Computed values

Y3Pa4C10 (I4/mmm, #139); the RPA on formation and cohesion (on r²SCAN's orbitals); formation energy by the RPA -0.52 eV per atom